DFT results

According to PBEsol, the rutile modification of TiO<sub>2</sub> ((001)-oriented film under +1% biaxial strain, space group I212121) (remark: not checked against measurements; its symmetry isn't settled; a negative frequency is imaginary) has a lowest non-acoustic phonon frequency at the gamma point (24-atom cell, LO-TO splitting omitted) of -7 1/cm and a maximum optical phonon frequency at Γ (24-atom cell, LO–TO splitting neglected) of 782 1/cm.

At the PBEsol level, rutile-phase TiO<sub>2</sub> doped substitutionally with 2 Sc in place of Ti and interstitially with 2 H per 8 formula units (lowest-energy config. found, stress σ = 0, s.g. P1) (remark: not checked against measurements) shows a lowest non-acoustic phonon frequency at the gamma point (26-atom cell, LO-TO splitting omitted) of 101 1/cm and a maximum optical phonon frequency at Γ (26-atom cell, LO–TO splitting neglected) of 3098 1/cm.

According to PBEsol, anatase TiO2 with 2 Y for Ti and 2 Cl for O in 8 formula units (lowest arrangement found, stress-free, space group P-1) (remark: not checked against measurements; functionals give different forms of the anatase cell) has a lowest non-acoustic phonon frequency at the gamma point (24-atom cell, LO-TO splitting omitted) of 57 1/cm and a maximum optical phonon frequency at Γ (24-atom cell, LO–TO splitting neglected) of 788 1/cm.

At the PBEsol level, rutile TiO2 with 1 Zr for Ti in 8 formula units (stress-free, space group C2/m) (remark: not checked against measurements) shows a lowest non-acoustic phonon frequency at the gamma point (24-atom cell, LO-TO splitting omitted) of 30 1/cm and a maximum optical phonon frequency at Γ (24-atom cell, LO–TO splitting neglected) of 800 1/cm.